| Formula | Case | Method | Remark | E_seg of Be from mid-film, negative = favorable [eV per Be] |
|---|---|---|---|---|
| freestanding ZnO thin film with (10-10) orientation and 6 cation layers derived from the wurtzite structure (P63mc) | 2×1 cell, bare, doped with 1 Be for Zn per 34 Å² cell, dopants in the outermost cation layer | LDA on r²SCAN+rVV10 geometries | the same calculation in r2SCAN+rVV10 missed its lab check | -0.244 |